{"formula": "bare W(110) slab", "case": "reaction MoCl5 → MoCl4* + Cl* at a full inhibitor layer of C6H6 (bound by C6H6 → C6H5* + ½ H2; 2.7 per nm²), 1.48 nm² supercell, gas pressure 10 Pa", "xc": "transition-state theory on r2SCAN+rVV10", "remark": "not checked against measurements; each molecule is taken to wait as the bound ion; from a constrained structure, not a true saddle; the inhibitors move aside, over an unknown barrier; the rate leaves out the wait in a deeper state, so may be far too fast; the top may be a constrained point on the way into the layer; with estimated vibrations", "log10 of the back-reaction rate constant in s⁻¹ at 400 °C": 3.4}
{"formula": "bare Ru(0001) slab", "case": "reaction HfCp(NMe2)3 → C11H22HfN3* + H* (by C-H scission; HfCp(NMe2)3 = (cyclopentadienyl)tris(dimethylamido)hafnium) at a full inhibitor layer of CF3COOH (bound by CF3COOH → C2O2F3* + ½ H2; 6.3 per nm²), less one molecule per cell,, 1.57 nm² supercell, gas pressure 10 Pa", "xc": "transition-state theory on optB88-vdW//r2SCAN+rVV10", "remark": "not checked against measurements; a product has no bond to the surface, and might desorb; with estimated vibrations", "log10 of the back-reaction rate constant in s⁻¹ at 250 °C": -5.6}
{"formula": "amorphous SiO2 with 4.1 F per nm²", "case": "reaction RuO4 → RuO4* (with its Ru=O added across a bond of the surface's Si, which opens), 1.45 nm² cell, gas at 10 Pa", "xc": "transition-state theory on HSE06-D3(BJ)//r2SCAN+rVV10", "remark": "r2SCAN+rVV10 missed its lab check on sticking probabilities; a higher saddle may lie on the way; an unconfirmed saddle; one patch of a glass that a learned potential made; the product is barely a minimum; the slab has a lower form; with estimated vibrations", "log10 of the back-reaction rate constant in s⁻¹ at 250 °C": 12.7}
{"formula": "bare TiN(100)", "case": "reaction Ru(tmm)(CO)3 → Ru(tmm)(CO)2* + CO* (Ru(tmm)(CO)3 = tricarbonyl(trimethylenemethane)ruthenium) at a full inhibitor layer of 1-hexyne (bound by BuCCH → C6H9* + ½ H2; 5.6 per nm²), 1.78 nm² cell, gas at 10 Pa", "xc": "transition-state theory on optB88-vdW//r2SCAN+rVV10", "remark": "not checked against measurements; a higher saddle may lie on the way; a spectator ligand has slipped on or left its metal; an unconfirmed saddle; the inhibitors move aside, over an unknown barrier; with estimated vibrations", "log10 of the back-reaction rate constant in s⁻¹ at 250 °C": 3.1}
{"formula": "amorphous Al2O3 with 7.2 OH/nm²", "case": "reaction O-H* + Ta(NMe2)5 → O-Ta(NMe2)4* + HNMe2 (Ta(NMe2)5 = pentakis(dimethylamido)tantalum), 1.11 nm² supercell, gas pressure 10 Pa", "xc": "transition-state theory on HSE06-D3(BJ)//r2SCAN+rVV10", "remark": "r2SCAN+rVV10 missed its lab check on sticking probabilities; one patch of a glass that a learned potential made; other bonds change too; the slab has a lower form", "log10 of the back-reaction rate constant in s⁻¹ at 250 °C": 4.6, "log10 of the reaction probability at 250 °C": 0.0}
{"formula": "bare Mo(110)", "case": "reaction Ru(dmpd)2 → C14H21Ru* + H* (by C-H scission; Ru(dmpd)2 = bis(2,4-dimethylpentadienyl)ruthenium), 1.12 nm² cell, gas at 10 Pa", "xc": "transition-state theory on optB88-vdW//r2SCAN+rVV10", "remark": "r2SCAN+rVV10 missed its lab check on sticking probabilities", "log10 of the back-reaction rate constant in s⁻¹ at 250 °C": -2.3, "log10 of the reaction probability at 250 °C": 0.0}
{"formula": "amorphous HfO2 with 6.7 OH/nm²", "case": "reaction O-H* + BuCHCH2 → O-(BuCHCH2·H)* (BuCHCH2 = 1-hexene), 1.19 nm² supercell, gas pressure 10 Pa", "xc": "transition-state theory on HSE06-D3(BJ)//r2SCAN+rVV10", "remark": "r2SCAN+rVV10 missed its lab check on sticking probabilities; includes a surface proton's move; one patch of a glass that a learned potential made", "log10 of the back-reaction rate constant in s⁻¹ at 250 °C": -2.6}